With RPBE on rescaled PBEsol geometries, we obtain for the step along [001] on the (110) surface of Rh [Fm-3m] (unreconstructed, one layer high, from the vicinal (210) surface with terraces 4.0 Å wide) (remark: the same calculation in r2SCAN+rVV10 missed its lab check) a step energy per repeat unit along the edge of 252 meV and a step formation energy β per unit length of 65.6 meV/Å.
Calculations on the ledge along [010] on the (100)-oriented surface of W [No. 229] (vicinal model: unreconstructed (701), single-height steps, terrace width = 11.1 Å) with RPBE on rescaled PBEsol geometries (remark: the same calculation in r2SCAN+rVV10 missed its lab check; not converged with the slab's thickness or the k-mesh; the unreconstructed terrace may be unstable against steps) yield a step energy per repeat unit along the edge of -93 meV and a step formation energy β per unit length of -29.1 meV/Å.
With r2SCAN+rVV10 on rescaled PBEsol geometries, we obtain for the densely packed, square-faceted A step on the (111) facet of Pt [No. 225] (vicinal model: unreconstructed (223), single-height steps, terrace width = 11.2 Å) (remark: this method missed its lab check) a step energy per repeat unit along the edge of 361 meV and a step formation energy β per unit length of 129.6 meV/Å.
Calculations on the ledge along [1-11] on the (110)-oriented surface of tungsten silicide WSi2 (C11b, no reconstruction, monolayer-high step from the (4 3 -1) vicinal surface, terrace width 13.7 Å, third lowest-energy edge termination in PBEsol at midway chemical potentials, lowest-coordinated atom W with 5 neighbours, 1 fewer Si atom per period than bulk crystal and terraces) with r2SCAN+rVV10 on rescaled PBEsol geometries (remark: this method missed its lab check) yield a step formation energy per period at chemical potentials midway between the elemental limits of 1877 meV, a formation energy per unit length of step edge (chemical potentials centered between the pure-element bounds) of 416.1 meV/Å, a formation energy per step period at the chemical potential of elemental tungsten of 1631 meV and a formation energy per step period at the chemical potential of elemental silicon of 2124 meV.
With LDA on rescaled PBEsol geometries, we obtain for the ledge along [0001] on the (10-10)-oriented surface of Co [No. 194] (monolayer-high step on the unreconstructed (4-1-30) vicinal surface, 8.6 Å wide terraces with closely spaced top two planes, edge termination second lowest in PBEsol energy, with 5-fold coordinated Co as its least coordinated atom) (remark: the same calculation in r2SCAN+rVV10 missed its lab check) a step energy per repeat unit along the edge of 1174 meV and a step formation energy β per unit length of 299.5 meV/Å.
With r2SCAN+rVV10 on rescaled PBEsol geometries, we obtain for the step along [1-10] on the (110) surface of Ag [Fm-3m] (unreconstructed, one layer high, from the vicinal (7 7 -1) surface with terraces 14.2 Å wide) (remark: this method missed its lab check; not converged with the slab's thickness or the k-mesh) a step energy per repeat unit along the edge of 2 meV and a step formation energy β per unit length of 0.8 meV/Å.